{"compound": "Si_In substitutional defect at the interface between TiN(001) and InP(001)", "system": "1.43·10¹⁴ at./cm²", "method": "HSE06", "remark": "the Fermi level reaches a band edge; an idealized interface; the same calculation in r2SCAN failed its lab check on Si and Ge", "electron barrier [eV]": -0.49, "hole barrier [eV]": 1.84}